Pb3SSe2 (space group #11), (100) facet, 14.8 Å thick / HSE06 hybrid DFT / surface energy γ 0.33 J m-2
tungsten(IV) oxide (WO2) (space group #225), (110) facet, 3.5 Å thick / r2SCAN meta-GGA / surface energy γ 0.99 J m-2
PtGaGe (space group #216), (110) facet, 6.3 Å thick / HSE12s+SOC (remark: doubtful: it includes the strain energy of another functional's geometry) / surface energy γ 1.11 J m-2
CaZnGe (space group #194), (11-20) facet, 4.2 Å thick / r²SCAN+SOC (remark: doubtful: it includes the strain energy of another functional's geometry) / surface energy γ 1.05 J m-2
BiSF (space group P63mc), (11-20) surface, 8.1 Å film / HSE06 hybrid DFT / surface energy γ 0.34 J m-2
Ti2TaRh3 (space group #123), (110) facet, 8.2 Å thick / DFT (PBEsol) / surface energy γ 2.35 J m-2
MoPtNi2 (space group I-4m2), (100) surface, 5.4 Å film / HSE06 hybrid DFT (remark: doubtful: it includes the strain energy of another functional's geometry) / surface energy γ 2.78 J m-2
Ca5Pd4Ag (space group #123), (110) facet, 5.0 Å thick / PET-OMAD-S (machine-learned potential) / surface energy γ 0.62 J m-2
Rb2TlBr3 (space group Immm), (001) surface, 14.3 Å film / PET-OMat-S (machine-learned potential) / surface energy γ 0.16 J m-2
ZrPd5Ag2 (space group #139), (100) facet, 10.1 Å thick / DFT (PBEsol) / surface energy γ 1.75 J m-2
Ga3PAs2 (space group #20), (110) facet, 10.6 Å thick / r2SCAN meta-GGA / surface energy γ 1.17 J m-2
Pd5Zn4Al (space group #123), (110) facet, 4.4 Å thick / HSE12s (remark: doubtful: it includes the strain energy of another functional's geometry) / surface energy γ 1.24 J m-2
LiCaBi (space group #62), (100) facet, 15.4 Å thick / MACE-MPA-0 (machine-learned potential) / surface energy γ 0.80 J m-2
ZrTi6Ge4 (space group #166), (0001) facet, 7.0 Å thick / DFT (PBEsol) / surface energy γ 1.92 J m-2
MgCdZn2Te4 (space group P3m1), (11-20) surface, 4.4 Å film / r²SCAN+rVV10 / surface energy γ 0.33 J m-2
sodium ozonide (NaO3) (space group #44), (110) facet, 13.4 Å thick / TM (remark: doubtful: it includes the strain energy of another functional's geometry) / surface energy γ 0.17 J m-2
Ba2MgS2I2 (space group I4/mmm), (100) surface, 5.0 Å film / vdW-DF3-opt1 (remark: doubtful: it includes the strain energy of another functional's geometry) / surface energy γ 0.47 J m-2
AgCd2AlO4 (space group #121), (100) facet, 7.6 Å thick / HSE06 hybrid DFT / surface energy γ 1.22 J m-2
Mg2Au9 (space group #12), (001) facet, 18.7 Å thick / WC (remark: doubtful: it includes the strain energy of another functional's geometry) / surface energy γ 1.51 J m-2
HfNiSi (space group #166), (10-11) facet, 10.5 Å thick / r2SCAN meta-GGA / surface energy γ 2.09 J m-2
ordered Hf0.5Ti0.5Ag (space group #99), (110) facet, 9.4 Å thick / rev-vdW-DF2 (remark: doubtful: it includes the strain energy of another functional's geometry) / surface energy γ 1.81 J m-2
HfRhGe (space group #189), (10-10) facet, 11.3 Å thick / PET-OMat-S (machine-learned potential) / surface energy γ 2.03 J m-2
LaPdZn2Si (space group #44), (100) facet, 8.5 Å thick / r2SCAN meta-GGA / surface energy γ 1.16 J m-2
NiSnSb (space group #166), (0001) facet, 21.1 Å thick / MACE-MPA-0 (machine-learned potential) / surface energy γ 0.35 J m-2
CaZn2GaSi (space group I-4m2), (100) surface, 6.0 Å film / mBEEF (remark: doubtful: it includes the strain energy of another functional's geometry) / surface energy γ 0.88 J m-2
ZrPt7Si2 (space group #139), (100) facet, 7.9 Å thick / optPBE-vdW (remark: doubtful: it includes the strain energy of another functional's geometry) / surface energy γ 1.90 J m-2
Sc6MnGa5 (space group Immm), (001) surface, 6.9 Å film / HISS (remark: doubtful: it includes the strain energy of another functional's geometry) / surface energy γ 1.36 J m-2
Sc6Al2O (space group Fm-3m), (111) surface, 20.2 Å film / DFT (PBEsol) / surface energy γ 1.48 J m-2
Ca2BiF (space group #14), (100) facet, 8.8 Å thick / BEEF-vdW (remark: doubtful: it includes the strain energy of another functional's geometry) / surface energy γ 0.47 J m-2
ordered InP0.2As0.2Sb0.6 (space group #44), (010) facet, 4.5 Å thick / r2SCAN meta-GGA / surface energy γ 0.41 J m-2
ZrMoN (space group #129), (100) facet, 8.0 Å thick / PET-OMat-S (machine-learned potential) / surface energy γ 2.58 J m-2
V3W2Mo3 (space group #71), (010) facet, 6.5 Å thick / HSE06 hybrid DFT (remark: doubtful: it includes the strain energy of another functional's geometry) / surface energy γ 3.42 J m-2